First-principles data

| formula | case | method | remark | binding energy (positive if bound) relative to 2 separate atoms of interstitial H 1.8 Å into the amorphous Si3N4 (Fermi level at mid-gap of GaN) [eV] | binding energy (positive if bound) relative to 2 separate atoms of interstitial H 1.8 Å into the amorphous Si3N4 (Fermi level at the CBM of GaN) [eV] |
|---|---|---|---|---|---|
| complex of one nitrogen vacancy and 2 hydrogen atoms near the interface of Si3N4 on the polar surfaces of GaN | 5.1 Å into the amorphous Si3N4 from interface 1, the Ga face, (0001), of GaN against Si3N4 | r2SCAN | one site in one model; includes a wider rearrangement of the stack; the passivant doesn't stay bonded at the defect; not checked against measurements | -2.44 | -0.80 |